Calculations on a surface Ni atom (bonded to 6 Si, and to Ru of the adsorbate; 1.3 Å below the adsorbate-free surface's top heavy atom) beside intact adsorbed RuCp2 on clean NiSi(010) surface (indexed in Pnma with b as the shortest axis) (coverage 0.89 × 10¹⁴ cm⁻²) with r2SCAN on r2SCAN+rVV10 geometries (remark: the thin slab distorts; the surface is metastable, as it has a lower form; partly dissociated, with a bond stretched by over 18%) yield an initial-state Bader charge of Ni (no core hole) of -0.43 e and a QTAIM charge of Ni in the presence of the core hole, including the hole's charge of -0.04 e.
With r²SCAN, we obtain for a Ni dopant on a Ta site in TaB2 in P6/mmm, no. 191 a Bader charge on Ni of 0.27 e, a Ni magnetic moment of 0 μ_B, a relaxation volume ΔV_rel of -0.5 Å^3 and a nearest Ni–B separation of 2.05 angstrom.
Calculations on a Ni atom (in C5H7NiO2; bonded to 2 O, and to 2 Si of the surface) of the adsorbed product of the step Si-H* + Ni(acac)2 → Si-Ni(acac)* + Hacac on H–Si(100)(2×1) with one Si–H bond per dimer atom (coverage 0.85 × 10¹⁴ cm⁻²) with r2SCAN on r2SCAN+rVV10 geometries (remark: the product may have lower forms) yield an initial-state Bader charge of Ni (no core hole) of 0.22 e, a QTAIM charge of Ni in the presence of the core hole, including the hole's charge of 0.44 e and an extra electrons in the adsorbate's Bader volumes with the core hole relative to the ground state (overestimate of charge transfer) of 0.62.
With r²SCAN, we obtain for an Ni atom inserted into amorphous ZnSnO3 (charge state +3, averaged over the lowest-energy site in each cell) (remark: a learned potential made the glass; charge or spin leaves the guest in some cells) a Bader charge of Ni of 1.33 e and a net spin moment of 2 μ_B.
Calculations on an Ni atom inserted into amorphous LaAlO3 (charge state +2, averaged over the lowest-energy site in each cell) with r²SCAN (remark: a learned potential made the glass) yield a Bader charge of Ni of 1.10 e and a net spin moment of 1 μ_B.
Calculations on an Ni atom inserted into amorphous AlN (charge: +1, configurational average over supercells) with r²SCAN (remark: a learned potential made the glass) yield an atoms-in-molecules charge of Ni in the pre-migration state of 0.28 e, a total magnetic moment in the initial state of migration of 1 μ_B, a nearest-neighbor distance of Ni in the initial state of migration of 1.82 angstrom and a strain energy of the glass in the initial state of migration of 1.34 eV.
Calculations on an Ni atom inserted into amorphous Al2SiO5 (charge: 0, configurational average over supercells) with r²SCAN (remark: a learned potential made the glass) yield a QTAIM charge of Ni at the transition state of migration of 0.12 e, a transition-state total magnetic moment for migration of 0.0 μ_B, a minimum Ni–neighbour separation at the saddle point of the migration path of 1.90 angstrom and a strain energy of the glass at the transition state of migration of 1.10 eV.
Calculations on Ni_i in a-SiBCN:H (8% H) (charge: 0, configurational average over supercells) with r²SCAN (remark: the glass is a bond-switching model; the guest binds to a flaw of the glass in some cells) yield an atoms-in-molecules charge of Ni in the pre-migration state of 0.22 e, a total magnetic moment in the initial state of migration of 0.0 μ_B, a nearest-neighbor distance of Ni in the initial state of migration of 1.95 angstrom and a strain energy of the glass in the initial state of migration of 0.70 eV.
With r²SCAN, we obtain for an Ni atom inserted into amorphous GeO2 (charge: 0, configurational average over supercells) (remark: a learned potential made the glass; charge or spin leaves the guest in some cells; an electronic state is unsure) a QTAIM charge of Ni at the transition state of migration of 0.80 e, a transition-state total magnetic moment for migration of 1 μ_B, a minimum Ni–neighbour separation at the saddle point of the migration path of 2.00 angstrom and a strain energy of the glass at the transition state of migration of 2.12 eV.